BiNiTaO6 [P4_2nm, no. 102] by r2SCAN+U → shortest Ta–O distance 1.96 Å, shortest Ni–O distance 2.06 Å, shortest Bi–O distance 2.09 Å
RbMgPuCl6 [P-31c, no. 163] by r2SCAN+rVV10 → in-plane (ab) electron effective mass 43 m_0
SrMnHfN3 [P2_1/m, no. 11] by r²SCAN → CBM effective mass 1.40 m_0
Al2SbTe4 [P4/nnc, no. 126] by r2SCAN+rVV10 → average Bader volume of Al 8.2 Å³, average Bader volume of Sb 31.3 Å³, average Bader volume of Te 44.7 Å³
Na2PO3F [P212121] by r²SCAN → average partial charge on sodium by Bader partitioning 0.90 e, average partial charge on phosphorus by Bader partitioning 3.86 e, average partial charge on oxygen by Bader partitioning -1.60 e, average partial charge on fluorine by Bader partitioning -0.87 e
VFeZn [I4mm] by r²SCAN → per-atom electron population of the occupied V(3d) states 4.1, E_F-referenced center of mass of the occupied V 3d partial DOS -2.16 eV, per-atom electron population of the occupied Fe(3d) states 6.8, E_F-referenced center of mass of the occupied Fe 3d partial DOS -3.02 eV, per-atom electron population of the occupied Zn(3d) states 9.9, E_F-referenced center of mass of the occupied Zn 3d partial DOS -7.67 eV
Hf3Zn2Ga2 [Immm, no. 71] by r²SCAN → D(E_F) 0.50 per eV per atom
Na(H2SO4)3(HSO4) [P1, no. 1] by r2SCAN+rVV10 → formation enthalpy -1.3 eV per atom
Y3Au4Si4 [Immm] by r²SCAN → per-atom electron population of the occupied Y(4d) states 2.1, E_F-referenced center of mass of the occupied Y 4d partial DOS -2.60 eV, per-atom electron population of the occupied Au(5d) states 9.5, E_F-referenced center of mass of the occupied Au 5d partial DOS -5.71 eV, per-atom electron population of the occupied Si(3p) states 3.2, E_F-referenced center of mass of the occupied Si 3p partial DOS -3.54 eV
AuP [Imma, no. 74] by r²SCAN → K_0 49 GPa
Ag3TeS3I [R3m, no. 160] by r2SCAN+rVV10 → volume per atom 26 Å³/atom
PbUBr6 [C2/c, no. 15] by r2SCAN+rVV10 → average Bader volume of Pb 25.1 Å³, average Bader volume of U 20.0 Å³, average Bader volume of Br 40.5 Å³
C8H16N2O8S2 [P2_1/c, no. 14] by r2SCAN+rVV10 → formation enthalpy -0.6 eV per atom
ZnMn4S8 [F-43m, no. 216] by r²SCAN → d ln M/d ln V 0.62, bulk modulus −V(∂P/∂V) 63.8 GPa
PbSi7P10 [P1, no. 1] by r²SCAN → shortest Si–P distance 2.22 Å, shortest Pb–P distance 2.78 Å
MgAl2Se4 [I-42m, no. 121] by r2SCAN+rVV10 → density of states effective mass for electrons 0.22 m_0, effective conduction band density of states (300 K) 2.7e+18 per cm³, energy distance from the lowest conduction band to the next 0.11 eV, effective mass of holes 1.1 m_0, density of states effective mass of holes 7.0 m_0, N_v at 300 K 4.6e+20 per cm³
RhPt9Sn2 [P4/mmm] by r²SCAN → bulk resistivity times mean free path along the axis where the product is largest 21.1 ×10⁻¹⁶ Ω m², degree of spin polarization of the current 13 %
silicon disulfide [I2_12_12_1, no. 24] by r²SCAN → formation energy relative to the convex hull 62 meV/atom, cohesive energy 4.22 eV per atom, density 2.37 g/cm³ [measured: SiS2 (Ibam): cohesive energy 4.21 eV per atom (heats of formation); SiS2 (orthorhombic, Ibam): density 2.02 g/cm³]
LaMgSi [I4/mmm, no. 139] by r²SCAN → real part ε_1 of the complex permittivity for 633 nm light 8.2, imaginary part of the relative permittivity at 633 nm 17
Al2AmBr8 [P2/c] by r2SCAN+rVV10 → net spin moment 0.6 Bohr magnetons per atom
TaCoGa [P-62m] by r²SCAN → Ta-site V_zz -19.1 ×10²¹ V/m², η of the EFG at Ta 0.81, Ta quadrupolar coupling magnitude 1461 MHz, highest NQR transition frequency for Ta 291 MHz, Ga-site V_zz 5.81 ×10²¹ V/m², η of the EFG at Ga 0.28
Ti2Pd2GaSb [I-42d] by r²SCAN → K_0 134 GPa
Ba2ZnSi [Amm2, no. 38] by r²SCAN → volume per atom 34 Å³/atom
YV6Ge6 [Immm, no. 71] by r²SCAN → partial DOS of Y 4d states at E_F per eV and Y atom 0.10, partial DOS of V 3d states at E_F per eV and V atom 0.58, partial DOS of Ge 4s states at E_F per eV and Ge atom 0.007, partial DOS of Ge 4p states at E_F per eV and Ge atom 0.073